{"formula": "L12 TaCo3", "sg": "Pm-3m", "xc": "EAM (force field)", "remark": "without LO-TO splitting", "highest-frequency Γ mode without LO–TO splitting [cm⁻¹]": 285}
{"formula": "BeMn2O8", "sg": "P-3m1", "xc": "optB86b-vdW+U", "remark": "without LO-TO splitting", "highest-frequency Γ mode without LO–TO splitting [cm⁻¹]": 1014}
{"formula": "TeAsBr", "sg": "P3m1", "xc": "rVV10", "remark": "without LO-TO splitting", "highest-frequency Γ mode without LO–TO splitting [cm⁻¹]": 216}
{"formula": "NbIrPb", "sg": "F-43m", "xc": "DFT-r2SCAN", "remark": "without LO-TO splitting", "highest-frequency Γ mode without LO–TO splitting [cm⁻¹]": 180}
{"formula": "CaPtSn2Si", "sg": "I4mm", "xc": "DFT-r2SCAN", "remark": "without LO-TO splitting", "highest-frequency Γ mode without LO–TO splitting [cm⁻¹]": 387}
{"formula": "Pb4Cd2Se5Te", "sg": "P-3m1", "xc": "DFT-HSE06", "remark": "without LO-TO splitting", "highest-frequency Γ mode without LO–TO splitting [cm⁻¹]": 156}
{"formula": "Ga3Al5P8", "sg": "P3m1", "xc": "DFT-r2SCAN", "remark": "without LO-TO splitting", "highest-frequency Γ mode without LO–TO splitting [cm⁻¹]": 482}
{"formula": "Ca5Se4Te", "sg": "I4/m", "case": "-3% equibiaxial strain in (001), other strain components zero", "xc": "DFT-r2SCAN", "remark": "without LO-TO splitting", "highest-frequency Γ mode without LO–TO splitting [cm⁻¹]": 243}
{"formula": "CdScSe2", "sg": "R-3m", "xc": "DFT-PBEsol", "remark": "without LO-TO splitting", "highest-frequency Γ mode without LO–TO splitting [cm⁻¹]": 269}
{"formula": "Mg6GeO8", "sg": "Fm-3m", "case": "ε_biax = -1.5% in the (001) plane", "xc": "DFT-r2SCAN", "remark": "without LO-TO splitting", "highest-frequency Γ mode without LO–TO splitting [cm⁻¹]": 639}
{"formula": "LaIrGe3", "sg": "I4mm", "xc": "DFT-r2SCAN", "remark": "without LO-TO splitting", "highest-frequency Γ mode without LO–TO splitting [cm⁻¹]": 252}
{"formula": "Zn2CdSe2Te", "sg": "Cmc21", "xc": "r2SCAN+D4", "remark": "without LO-TO splitting", "highest-frequency Γ mode without LO–TO splitting [cm⁻¹]": 217}
{"formula": "Cu3Au-type PtNi3", "case": "ε_biax = +1% in the (110) plane", "xc": "DFT-r2SCAN", "remark": "without LO-TO splitting", "highest-frequency Γ mode without LO–TO splitting [cm⁻¹]": 265}
{"formula": "FrRbTiCl6", "sg": "F-43m", "xc": "DFT-PBEsol", "remark": "without LO-TO splitting", "highest-frequency Γ mode without LO–TO splitting [cm⁻¹]": 326}
{"formula": "Zr4TiZn", "sg": "P4/mmm", "xc": "DFT-r2SCAN", "remark": "without LO-TO splitting", "highest-frequency Γ mode without LO–TO splitting [cm⁻¹]": 217}
{"formula": "chalcopyrite CuBS2", "xc": "DFT-r2SCAN", "remark": "without LO-TO splitting", "highest-frequency Γ mode without LO–TO splitting [cm⁻¹]": 653}
{"formula": "LuIn2Al", "sg": "P4/mmm", "xc": "DFT-HSE06", "remark": "without LO-TO splitting", "highest-frequency Γ mode without LO–TO splitting [cm⁻¹]": 213}
{"formula": "MgCd2HgSe4", "sg": "I-42m", "case": "ε_biax = +1.2% in the (001) plane", "xc": "DFT-r2SCAN", "remark": "without LO-TO splitting", "highest-frequency Γ mode without LO–TO splitting [cm⁻¹]": 275}
{"formula": "Ca3PdAs4", "sg": "Immm", "xc": "DFT-HSE06", "remark": "without LO-TO splitting", "highest-frequency Γ mode without LO–TO splitting [cm⁻¹]": 265}
{"formula": "Ti2PtS3Se3", "sg": "P3m1", "case": "keeping the Sn2PtS3Se3 lattice", "xc": "r2SCAN+D3(BJ)", "remark": "without LO-TO splitting", "highest-frequency Γ mode without LO–TO splitting [cm⁻¹]": 316}
{"formula": "alpha-MoB", "case": "ε_biax = -0.8% in the (100) plane", "xc": "MACE-MPA-0 (machine-learned potential)", "remark": "without LO-TO splitting", "highest-frequency Γ mode without LO–TO splitting [cm⁻¹]": 662}
{"formula": "Sc2InYN4", "sg": "P4mm", "xc": "PET-OMAD-S+D3(BJ) (machine-learned potential)", "remark": "without LO-TO splitting", "highest-frequency Γ mode without LO–TO splitting [cm⁻¹]": 622}
{"formula": "NbAl", "sg": "Fd-3m", "case": "keeping the WAl lattice", "xc": "HSE12", "remark": "without LO-TO splitting", "highest-frequency Γ mode without LO–TO splitting [cm⁻¹]": 369}
{"formula": "NaGaH4", "sg": "Cmcm", "xc": "r2SCAN+D3(BJ)", "remark": "without LO-TO splitting", "highest-frequency Γ mode without LO–TO splitting [cm⁻¹]": 1928}